La3TaSe3S4 (P63) by r2SCAN → formation energy -1.97 eV per atom
RbKTa2O6 (Fm-3m) by the study of doping limits (r²SCAN, against HSE06's band edges) → p-type doping limit above the valence-band top 0.96 eV, n-type doping limit below the conduction-band bottom -1.13 eV
B4C5Ta6 (C2/m) by PBEsol → bulk modulus 325 GPa
Cr2O6Rh (Cmmm), (100) face by r2SCAN → surface energy 1.24 J/m²
Ga4P3Sb (P63mc) by r²SCAN+rVV10 → bulk modulus 78 GPa
O5Se2Zn (Pbcn), start: r²SCAN by G0W0 from r²SCAN → least direct gap by G0W0 from r2SCAN 5.28 eV, excess of the least direct gap over the band gap by G0W0 from r2SCAN 0.00 eV
La5RhTe4 (R-3m) by r²SCAN+rVV10 → bulk modulus 59 GPa
Mg2TlIn5Si2As2P8 (P-421m) by r2SCAN → volume 24.4 Å³ per atom